Computed values

Compound  Symmetry  System  Theory  Remark  Result
a single W adatom on Mo(110) with Pb in a quarter of its top layer  -  -  transition-state theory on r2SCAN+rVV10  not checked against measurements; the adatom is metastable, as it's lower once it enters or rearranges the surface; the added element's arrangement is assumed; the prefactor is assumed, and may be tenfold off  exchange rate per path with a surface atom at 25 °C 2.1e-16 s⁻¹; exchange rate per path with a surface atom at 100 °C 9.7e-11 s⁻¹; exchange rate per path with a surface atom at 250 °C 0.00027 s⁻¹; exchange rate per path with a surface atom at 400 °C 1.0 s⁻¹
•N≡Al2Ga center near the SiO$_{2}$ interface with polar Al$_{0.25}$Ga$_{0.75}$N surfaces  -  0.8 Å into the Al0.25Ga0.75N from interface 2, the N face, (000-1), of Al0.25Ga0.75N against SiO2, total charge 0, reaction: N-H → bare N + H on a nearby anion  RPBE  one path at one site in one model; the end is hardly a minimum; not checked against measurements  energy of reaction (final minus initial state) 1.03 eV
reaction Pt(CH2CHCH2)2* → Pt(CH2CHCH2)(CH2CHCH)* + H* on Si-terminated PtSi(011) (axes b < a < c) precovered with 3.8 CH2CHCH2 per nm²  -  1.58 nm² cell  RPBE//rev-vdW-DF2  the layer rearranges into a higher form than its reference, and a lower one may exist; any barrier to entering the layer is left out  apparent activation barrier, referenced to the gas-phase reactant 1.27 eV
zinc-blende Si$_{0.5}$Ge$_{0.5}$  F$\bar{4}$3m, no. 216  phosphorus–fluorine defect pair (P$_{\mathrm{Ge}}$–F$_{\mathrm{i}}$), an ordered alloy, charge 0, C3v symmetry, local vibrational mode: the 3rd highest of 5, mostly of atoms other than the defect's F and P, 2-fold degenerate  DFT (r2SCAN)  -  kinetic energy fraction of the mode localized on a Si neighbor at 1.76 Å from the defect F 0.08; fraction of the mode's kinetic energy localized on the defect's P atom 0.08; maximum kinetic energy distribution (KED) fraction among the 3 silicon atoms 2.34 Å from the defect's phosphorus 0.07; 2nd largest fractional contribution to the mode kinetic energy among the 3 Si neighbours 2.34 Å away from the P of the defect 0.07; 3rd highest kinetic energy distribution (KED) fraction among the 3 silicon atoms 2.34 Å from the defect's phosphorus 0.07
N vacancy near the interface of a Si$_{3}$N$_{4}$ layer on the polar faces of Al$_{0.25}$Ga$_{0.75}$N  -  0.8 Å into the Al0.25Ga0.75N from interface 2, the N face, (000-1), of Al0.25Ga0.75N against Si3N4, total charge +2, reaction: H in the N vacancy → the vacancy + H on a nearby anion  HISS  one path at one site in one model; not checked against measurements  energy barrier from the initial state to the transition state 2.17 eV; reverse energy barrier 3.61 eV; energy of reaction (final minus initial state) -1.44 eV
the reaction SiC(CH3)(CHC(CH3)(O))(O)* → acac* + Si* on Rh(100)  -  acac: acetylacetonate  optB88-vdW//rev-vdW-DF2  the same calculation in rev-vdW-DF2 missed its lab check  energy barrier for the surface reaction from the adsorbed initial state 0.02 eV
oxygen vacancy in amorphous In–Zn–O (In:Zn = 1:1)  -  162-atom sample no. 3  r2SCAN + transition-state theory  a learned potential made the glass; not checked against measurements; corrected for the glass's own relaxation  activation energy for defect diffusion (charge +2, 100–400 °C) 1.00 eV; log10 of the pre-exponential factor of the diffusion coefficient in cm²/s, q = +2, from 100 to 400 °C -2.1
amorphous Ga2O3  -  metal atom (of those within 4 Å) whose 1s level changes most at interstitial H (charge +1)  HSE06 on r2SCAN geometries  such values missed their lab check; a learned potential made the glass; some sites include a lasting rearrangement of the glass  arithmetic mean of the unsigned ⁷¹Ga quadrupole couplings C_Q (eQV_zz/h) at 31 such gallium sites 18.3 MHz; absolute ⁷¹Ga C_Q (lowest of 31 sites where that metal is Ga) 6.0 MHz; ⁷¹Ga nuclear quadrupole coupling constant C_Q (largest absolute value, 31 sites with Ga in that position) 33.3 MHz; SD (1σ) of absolute ⁷¹Ga C_Q values (31 Ga sites) 7.4 MHz; mean absolute quadrupolar coupling constant C_Q (e²qQ/h) of ⁷¹Ga over the 14 sites with 4 O neighbours 21.8 MHz; mean absolute quadrupolar coupling constant C_Q (e²qQ/h) of ⁷¹Ga over the 14 sites with 5 O neighbours 16.3 MHz
gaseous Zr(OMe)4(NHMe2)  -  name: (dimethylamine)tetramethoxozirconium  B2GP-PLYP-D3(BJ)//ωB97X-D3(BJ)  not checked against measurements; DFT may falsely share the charge between the ion's pieces  adiabatic ionisation potential (AIP) for forming the cation as weakly bound fragments 7.73 eV
monocation [Ce(C$_{4}$H$_{4}$O$_{4}$)(H$_{2}$O)$_{8}$]⁺ in water solution  -  capped square antiprismatic, doublet, ligand bound by 1 carboxyl O; ligand, in any protonation state: succinate  B3LYP-D4/C-PCM with no outer waters  -  oxygen–hydrogen bond length for the most positive hydrogen 0.970 Å; zero-point energy 724.1 kJ/mol; coordination number of cerium 9
non-crystalline Al$_{2}$O$_{3}$ on top of a single MoS$_{2}$ monolayer  -  O atom (bonded to 2 Al at 1.70 to 1.71 Å with an angle of 111°; 0.0 Å from the defect's centre; 1.6 Å into the amorphous Al2O3 from the interface) at an O dangling bond (backed by two Al) (charge -1; 1.6 Å into the amorphous Al2O3 from the interface) in a stack  HSE06 ΔSCF on HSE06+D3(BJ) geometries  atoms' shifts narrowly missed their lab check; one small model of the interface  ΔBE (O 1s, same atom, with defect minus without) -4.29 eV
TaBr$_{5}$ + SiH(CH$_{3}$)$_{3}$ → TaHBr$_{4}$ + SiBr(CH$_{3}$)$_{3}$ (gas-phase ligand exchange)  -  -  transition-state theory with Eckart tunneling on r2SCAN-D4//ωB97X-D3(BJ)  not checked against measurements  log10 k$_{HPL}$ at 100 °C (k in cm³/molecule/s) -22.2; log10 k$_{HPL}$ at 200 °C (k in cm³/molecule/s) -20.7; log10 k$_{HPL}$ at 300 °C (k in cm³/molecule/s) -19.7; log10 k$_{HPL}$ at 400 °C (k in cm³/molecule/s) -19.0
O-atom transfer Pt(CH$_{3}$)$_{2}$(CO)(g) + N$_{2}$O(g) → PtO(CH$_{3}$)$_{2}$(CO)(g) + N$_{2}$(g)  -  -  ωB97X-D3(BJ)  -  entropy change of the reaction at 298 K and 1 bar -6.1 J/(mol K); zero-point vibrational energy contribution to the heat of reaction -2.5 kJ/mol
gas-phase ion-pair formation e⁻ + CrO2(OEt)2 → CrO2(OEt)⁻ + OEt⁺ (rearranged) + e⁻  -  -  ωB97M-V//ωB97X-D3(BJ)  not checked against measurements; far from the other functionals; the double hybrid and the other functionals disagree  thermodynamic energy threshold E$_{thr}$ at 0 K 6.35 eV
2×1-reconstructed Si(100) slab with both atoms of every dimer singly H-terminated  -  N atom (in C9H17HfN2; bonded to 2 C and Hf; one of 2 alike) of the adsorbed product of the step Si-H* + HfCp(NMe2)3 → Si-Hf(C5H5)(NMe2)2* + HNMe2, coverage 0.85 per nm²  r2SCAN ΔSCF on r2SCAN+rVV10 geometries  not checked against measurements; the product may have lower forms  core-level N 1s binding-energy shift relative to N bonded to 2 C and Hf in gaseous HfCp(NMe2)3, a mean over 3 such atoms -0.12 eV; initial-state term of the N 1s BE shift, ref. N bonded to 2 C and Hf in gaseous HfCp(NMe2)3 (average of 3 such atoms) 1.20 eV; final-state (screening) part of the N 1s shift relative to N bonded to 2 C and Hf in gaseous HfCp(NMe2)3, a mean over 3 such atoms -1.32 eV
amorphous multicomponent oxide with In, Ga and Zn cations in a mole ratio of 1:2:1  -  O atom (bonded to 3 Ga; 3.28 Å from the defect) at an O vacancy holding one H (charge +1; as H on metal; the missing O was bonded to 2 Ga and 1 Zn; nearest metals Ga at 1.7 Å, Zn at 2.2 Å, Ga at 2.9 Å, Ga at 3.0 Å and Zn at 3.3 Å)  DFT (r2SCAN)  not checked against measurements; a learned potential made the glass; includes a lasting rearrangement of the glass; without the cell's charged background, about 0.2 eV higher per unit of positive charge; with the core hole its sign may differ  initial-state O 1s core-level shift (CLS) from the mean O binding energy in the defect-free film 0.44 eV; ΔE$_{B}$(O 1s, initial state) with respect to the same site in the defect-free cell 0.20 eV